According to DFT-PBEsol, rock-salt TaC (-1.5% uniaxial strain along [001]) has a density of states within about 0.2 eV of the Fermi level of 0.310 states/eV per atom, a mean Fermi velocity of 9.653 10⁵ m/s, an energy relative to the unstrained cell of 6.580 meV/atom and a uniaxial stress, positive in tension of -12.90 GPa.
According to PBE+D3(BJ), AlBN2 (space group P-6m2) (at 4.5 GPa) (remark: without LO-TO splitting) has a highest zone-center phonon frequency of 1258 cm⁻¹.
At the rev-vdW-DF2 level, HgAsNI2 (space group Amm2) shows a formation energy of 0.18 eV per atom.
At the DFT-HSE06 level, TiSi2O6 (space group C222) (+1.5% shear strain between [001] and [100]) shows a theoretical band gap of 5.86 eV.